First-principles data

According to PBEsol on r2SCAN+rVV10 geometries, a free-standing (010) film of 6 cation layers cut from polar orthorhombic (Pca21) HfO2 (polar axis c, 2×1 cell, bare, doped with 1 Ti for Hf per 53 Å² cell, dopants in the outermost cation layer at the face with the higher vacuum level before doping) (remark: not checked against measurements) has a solution energy relative to rutile TiO2 and monoclinic HfO2 of -0.661 eV per Ti and a doping-induced change in the vacuum-level step (face with the higher undoped vacuum level minus face with the lower) of -0.19 eV.

At the transition-state theory on PBEsol with r2SCAN+rVV10's prefactor level, an isolated Ga adatom on Ir(100) (remark: the same calculation in r2SCAN+rVV10 missed its lab check on barriers) shows a site-to-site jump frequency per path along the easiest direction at 25 °C of 0.0088 s⁻¹, a site-to-site jump frequency per path along the easiest direction at 100 °C of 8.5 s⁻¹, a site-to-site jump frequency per path along the easiest direction at 250 °C of 22000 s⁻¹ and a site-to-site jump frequency per path along the easiest direction at 400 °C of 1.7e+06 s⁻¹.

At the HSE06 level, O in an interstitial position in rock-salt PbSe (Fm-3m) (remark: a lower state may be missing; spin-orbit coupling matters here, and is left out; this method missed its lab check) shows a transition level ε(0/-2) measured from the VBM of 0.24 eV and a transition level ε(0/-2) measured down from the CBM of 0.48 eV.

According to r2SCAN, a defect pair of a Ga vacancy defect and H in an interstitial position in CuAu-I ordered GaInAs2 (In and Ga in alternate (001) planes (the real alloy is mostly random), charge -2, Cs symmetry, local vibrational mode: the highest of 3, mainly a stretch of As-H) has a H→D isotope shift of the defect's harmonic vibrational frequency of -626.4 cm⁻¹ and a H/D wavenumber ratio in the harmonic approximation on deuteration of the defect of 1.405.

At the RPBE at r2SCAN's lattice level, a substitutional N impurity at the O site in cubic Sc2O3 (charge +4, C1 symmetry, local vibrational mode: the highest of 2) (remark: its lab check passed, but had no case like this) shows a harmonic vibrational frequency of 1065 cm⁻¹.

According to HSE06, a defect pair of a substitutional Ti impurity at the Zr site and an O vacancy defect in monoclinic ZrO2 (charge +1, spin 1/2, on the O site with 3 Zr at a mean 2.09 Å, about C1 symmetry, nucleus: O with 1 Ti at 2.12 Å and 3 Zr at 2.14 to 2.25 Å, 2.12 Å from the atom with the most spin) has a ¹⁷O HFC principal value A_ii (lowest in magnitude) of -1.00 MHz, an intermediate-magnitude principal value of the ¹⁷O hyperfine tensor of -1.44 MHz, a ¹⁷O principal hyperfine coupling constant (largest in magnitude) of -9.62 MHz and an A_iso^core(¹⁷O) of 0.97 MHz.

At the harmonic transition-state theory on r2SCAN+rVV10//rev-vdW-DF2 level, the reaction AlH3(N(CH3)3)* → AlH2(N(CH3)3)* + H* on Al-terminated Al3Ta(110) precovered with 7.2 Cl per nm² (1.4 nm² cell) (remark: the same calculation in rev-vdW-DF2 missed its lab check on clean surfaces' barriers; the layer has a lower arrangement that the search missed; the surface itself rearranges; may include a further rebuilding of the surface; may be too fast, as any rise to the separated fragments isn't counted) shows a log10 of the reactive uptake coefficient at 300 °C, excluding site blocking by the layer of 0.0.

At the HISS level, interstitial H in amorphous In-Sn oxide (In:Sn = 9:1) (remark: a learned potential made the glass; not checked against measurements; in r2SCAN it would probably ionise first at some sites; a larger cell would probably lower r2SCAN's barrier at some sites) shows a SD over sites of the lowest one-hop barrier, H moving among the metal atoms, q = -1 of 0.32 eV.